According to SCAN, Al2 In1 in #164 has a density of states N(E) averaged over approximately EF ± 0.2 eV of 0.418 states/eV per atom and an average Fermi velocity of 14.21 10⁵ m/s.
According to revTPSS, Al4 Mo1 Nb1 in #22 (at 5 GPa) has a density of states N(E) averaged over approximately EF ± 0.2 eV of 0.803 states/eV per atom.
At the PBE+D3(BJ) level, InB3N3Sb in Pmm2 (at 8 GPa) (remark: doubtful) shows a density of states N(E) averaged over approximately EF ± 0.2 eV of 0.239 states/eV per atom.
According to LDA, a sheet of HfTaSn2S8 (-0.75% biaxial strain in its plane) has a density of states N(E) averaged over approximately EF ± 0.2 eV of 0.136 states/eV per atom, an elastic strain energy of 1.197 meV atom⁻¹ and a mean normal membrane stress (tension positive) of -0.714 N/m.
At the r²SCAN level, delta-AuSn in #194 shows a density of states N(E) averaged over approximately EF ± 0.2 eV of 0.314 states/eV per atom and an average Fermi velocity of 12.02 10⁵ m/s.
According to GGA-PBE, a 2D sheet of Mo1 Re1 S4 (remark: doubtful: the average over energy may be far from the value at the Fermi level itself, and can even change the other way) has a density of states N(E) averaged over approximately EF ± 0.2 eV of 0.540 states/eV per atom.
At the WC level, Ba2 S6 Ti1 V1 in #164 (remark: doubtful) shows a density of states N(E) averaged over approximately EF ± 0.2 eV of 0.301 states/eV per atom.
According to GGA-PBEsol, Si2 Ta1 W1 in #26 has a density of states N(E) averaged over approximately EF ± 0.2 eV of 0.617 states/eV per atom.
According to optB88-vdW, SnC (tin carbide) in #156 has a density of states N(E) averaged over approximately EF ± 0.2 eV of 0.230 states/eV per atom.
At the GGA-PBE level, B2 CoAl in Pm-3m (+1% biaxial strain in the (001) plane) shows a density of states N(E) averaged over approximately EF ± 0.2 eV of 0.460 states/eV per atom, an average Fermi velocity of 3.061 10⁵ m/s, an elastic strain energy of 2.281 meV atom⁻¹ and a mean in-plane normal stress in the tension-positive convention of 3.134 GPa.
According to GGA-PBE, ZrN (zirconium nitride) in #225 (on the lattice of TiN) has a density of states N(E) averaged over approximately EF ± 0.2 eV of 0.255 states/eV per atom, an average Fermi velocity of 12.31 10⁵ m/s, a G_Hill of 241.3 GPa, a VRH Young's modulus of 641.2 GPa, an elastic tensor component C11 of 1380 GPa and an elastic tensor component C12 of 246.5 GPa. Measurements on unstrained ZrN (cubic, Fm-3m) find a Young's modulus of 500 GPa. Measurements on unstrained ZrN (rock salt, Fm-3m) find a shear modulus of 153 GPa (average shear modulus).
According to GGA-PBE, Cu1 Ru1 in #187 (on the lattice of CoCu) has a density of states N(E) averaged over approximately EF ± 0.2 eV of 1.035 states/eV per atom and an average Fermi velocity of 4.353 10⁵ m/s.
According to GGA-PBE, hexagonal tungsten mononitride in #187 (-0.8% uniaxial strain along [1-100]) has a density of states N(E) averaged over approximately EF ± 0.2 eV of 0.522 states/eV per atom, an average Fermi velocity of 6.961 10⁵ m/s, an elastic strain energy of 1.035 meV atom⁻¹ and a σ_uniaxial (tensile > 0) of -4.081 GPa.
According to AM05, Pd4GeSi in P-6m2 (on the lattice of Ru4GeSi) has a density of states N(E) averaged over approximately EF ± 0.2 eV of 0.438 states/eV per atom.
At the AM05 level, O4 Ti1 W1 in #65 (remark: doubtful: the average over energy may be far from the value at the Fermi level itself, and can even change the other way) shows a density of states N(E) averaged over approximately EF ± 0.2 eV of 0.622 states/eV per atom.
According to r²SCAN, Mo2 W1 in #69 has a density of states N(E) averaged over approximately EF ± 0.2 eV of 0.483 states/eV per atom and an average Fermi velocity of 8.234 10⁵ m/s.
At the r²SCAN level, Ba1 Ga4 Ti1 in #191 shows a density of states N(E) averaged over approximately EF ± 0.2 eV of 0.432 states/eV per atom, a spin polarization P close to the Fermi level of 2.87 % and a largest local spin magnetic moment μ_spin of 1.133 μB.
At the GGA-PBEsol level, MgCu2-type SrAl2 in #227 shows a density of states N(E) averaged over approximately EF ± 0.2 eV of 0.505 states/eV per atom, a G_Hill of 39.81 GPa, a VRH Young's modulus of 95.02 GPa, an elastic tensor component C11 of 101.4 GPa, an elastic tensor component C12 of 26.74 GPa and an elastic tensor component C44 of 41.56 GPa.
At the GGA-PBE level, Ag3 Pt1 in #10 shows a density of states N(E) averaged over approximately EF ± 0.2 eV of 0.345 states/eV per atom and an average Fermi velocity of 8.035 10⁵ m/s.
According to GGA-PBEsol, Al2 C1 Hf4 N1 in #164 (+1.5% biaxial strain in the (0001) plane, other dimensions held) has a density of states N(E) averaged over approximately EF ± 0.2 eV of 0.359 states/eV per atom, an elastic strain energy of 7.648 meV atom⁻¹ and a mean in-plane normal stress in the tension-positive convention of 5.019 GPa.
According to GGA-PBE, As1 Br1 Ni2 in #187 (at 15 GPa) has a density of states N(E) averaged over approximately EF ± 0.2 eV of 0.561 states/eV per atom and an average Fermi velocity of 3.943 10⁵ m/s.
At the LAK level, C1 Hf4 N3 in #139 shows a density of states N(E) averaged over approximately EF ± 0.2 eV of 0.238 states/eV per atom.
At the GGA-PBEsol level, B2 Co1 Fe1 Ni2 in #42 (+2.25% shear strain between [100] and [010]) shows a density of states N(E) averaged over approximately EF ± 0.2 eV of 0.931 states/eV per atom, a spin polarization P close to the Fermi level of -37.64 % and a largest local spin magnetic moment μ_spin of 1.955 μB.
According to TPSS, Pb3 Pt4 Si1 in #6 has a density of states N(E) averaged over approximately EF ± 0.2 eV of 0.380 states/eV per atom.